When rhombohedral RaPbF$_{6}$ in R-3, #148 is calculated with r2SCAN meta-GGA, the shear modulus is 22 GPa and the Young's modulus is 56 GPa.
We ran r2SCAN meta-GGA on the (100) surface of Mg2TaN3 in Cmc21 and found that its surface energy is 1.33 J/m².
When tetragonal ScRuSb in P4$_{2}$/mmc, #131 is calculated with r2SCAN meta-GGA, the bulk modulus is 126 GPa.
We ran BEEF-vdW against the same mixture on orthorhombic LiSr$_{2}$Ge$_{6}$ in Amm2, #38 (compare: mixture) and found that its energy in BEEF-vdW above the mixture of its competing phases is 137 meV per atom.
We ran r2SCAN+rVV10 on tetragonal Ag$_{2}$HgSiTe$_{4}$ in I-42m, #121 and found that its net moment is 0.00 μB per atom.
We ran r2SCAN+rVV10 on Nb5AlSb2 in I4/mcm and found that its net moment is 0.00 μB per atom.
When tetragonal BaAlN in P4/nmm, #129 is calculated with vdW-DF3-opt2, the net moment is 0.00 μB per atom.
When cubic molybdenum(VI) oxide (MoO$_{3}$) in I23, #197 (temperature: 300) is calculated with r2SCAN meta-GGA, the lattice thermal conductivity along c at 300 K by the Boltzmann equation in r2SCAN is 5.06 W/(m K).
When SiTe2 in I-42d is calculated with Meep, on r2SCAN with the gap of HSE06, the efficiency of a flat lens's zone at 532 nm is 78 %.
We ran Boltzmann equation in PET-OMat, on a structure that the potential relaxed and DFT didn't on cubic MgNiO$_{2}$ in Fd-3m, #227 (temperature: 300) and found that its share of the heat-carrying phonons' scattering that is by four-phonon collisions at 300 K by the Boltzmann equation in a learned potential is 4.8 %, its free path beyond which half of the heat is carried at 300 K by the Boltzmann equation in a learned potential is 63.3 nm, its lattice thermal conductivity along a at 300 K by the Boltzmann equation in a learned potential is 18.66 W/(m K), its lattice thermal conductivity along b at 300 K by the Boltzmann equation in a learned potential is 18.66 W/(m K) and its lattice thermal conductivity along c at 300 K by the Boltzmann equation in a learned potential is 18.66 W/(m K).
We ran r2SCAN meta-GGA on hexagonal La$_{3}$Rh$_{9}$SiB$_{5}$ in P-62m, #189 (spin-orbit: if heavy) and found that its logarithmic mean energy of the phonons that couple in r2SCAN, with any correction for spin-orbit coupling is 12.7 meV, its London penetration depth without defects in r2SCAN, with any correction for spin-orbit coupling is 54 nm, its coherence length without defects in r2SCAN, with any correction for spin-orbit coupling is 130 nm, its spread of the superconducting gap over the Fermi surface in r2SCAN, with any correction for spin-orbit coupling is 88 % and its product of λ and the phonons' mean square energy in r2SCAN, with any correction for spin-orbit coupling is 377 meV².
We ran r2SCAN meta-GGA on orthorhombic ZnZr$_{6}$S$_{4}$ in Cmcm, #63 and found that its ratio of the second-greatest to the greatest of the three principal plasma energies is 0.87, its share of sunlight that a flat surface absorbs is 42 %, its transmittance of daylight through a film 10 nm thick is 27 %, its plasmonic quality −ε1/ε2 at 633 nm is 0.17, its reflectance at 633 nm is 57 % and its contrast of the reflectance between polarisations at 633 nm is 2 points.